Within PBEsol, orthorhombic Fe<sub>8</sub>Pt<sub>4</sub>NiPd (space group Amm2) is found to have a mean distance from Pd to its 13 nearest neighbours of 2.687 Å. Pt8AgPd3Ge4 (space group Cm) was studied in r²SCAN, where its mean distance from Pd to its 13 nearest neighbours equals 2.860 Å and its mean distance from Ag to its 13 nearest neighbours equals 2.887 Å. orthorhombic Ti<sub>5</sub>Ni<sub>4</sub>Pd<sub>2</sub>Al (space group Imm2) was studied in r²SCAN, where its mean distance from Pd to its 13 nearest neighbours equals 2.765 Å.